DFT results

compound  symmetry  case  functional  remark  result
Ti2V2Mn  I4/mmm  (110) surface, 4.3 Å film  DFT-PBEsol  -  magnetic moment 0.4 μB/atom
Cs4KH5  R-3m, no. 166  (11-20) slab, film thickness 8.6 Å  GAM  doubtful: it includes the strain energy of another functional's geometry  surface energy 0.2 J/m2
Ru  R-3m, no. 166  (0001) slab, film thickness 17.1 Å  DFT-HSE06  doubtful: it includes the strain energy of another functional's geometry  surface energy 2.8 J/m2
InGa5AlSb7  Cm, no. 8  neutral V_{Ga} defect (site 3 of 5), 42-atom simulation cell, with respect to the elemental phases  DFT (LDA)  doubtful: it includes the strain energy of another functional's geometry  formation energy 2.3 eV
Ti2Mo3Si3  C2/c, no. 15  -  DFT-HSE06  -  density of states within about 0.4 eV of the Fermi level 0.437 states/eV per atom
Sc4CSb2  I4/mmm, no. 139  neutral V_{Sc} defect (10-fold site), 35-atom simulation cell, with respect to the elemental phases  r²SCAN+D3(BJ)-ATM  -  formation energy 1.5 eV
Sr2Bi2O2Te3  C2/m, no. 12  -  DFT-r2SCAN  -  formation energy -1.5 eV/atom
Cu2HgSnS2Se2  Fmm2, no. 42  -  DFT-r2SCAN  -  formation energy -0.4 eV/atom
WMoTe4  Cmm2, no. 35  sheet, number of layers: 1  rVV10  -  theoretical smallest direct gap 1.019 eV
NbW3SSe7  Pm, no. 6  -  rev-vdW-DF2  -  density of states within about 0.4 eV of the Fermi level 0.346 states/eV per atom
ScRh2Si2  I4/mmm, no. 139  (100) slab, film thickness 7.9 Å  DFT (LDA)  -  density of states within about 0.2 eV of the Fermi level 0.520 states/eV per atom
Y2Zr2N3  C2/m  -  LDA (VWN)  -  theoretical band gap 0.0 eV